Simulation summary

4H-silicon carbide, interstitial Au atom, 4H polytype, charge +2, spin 1/2, about Cs symmetry, nucleus: Si with 4 C at 1.84 to 1.89 Å, 1.84 Å from the atom with the most spin, mean of 2 alike; HSE06 hybrid DFT (remark: the isotropic part lacks core polarization); ²⁹Si Fermi contact term: 23.6 MHz; axial spin-dipolar term b of the ²⁹Si A-tensor (A∥ = a_iso + 2b): 0.26 MHz
a-In–Ga–Zn–O with cation ratio In:Ga:Zn = 3:2:1, O atom (neighbours Ga at 1.92 Å (which has 5 O), In at 2.17 Å (6 O), In at 2.20 Å (5 O), In at 2.32 Å (5 O)), undefected host, quenched structure no. 1, broadening width 1 eV, energies corrected to reproduce the experimental peak in ZnO; r2SCAN with a full core hole (remark: not checked against measurements; a learned potential made the glass); X-ray absorption cross-section σ at O K-edge peak 1 of 2: 1.33 Mb; maximum cross-section σ_max of O K-edge absorption peak 2 of 2: 0.76 Mb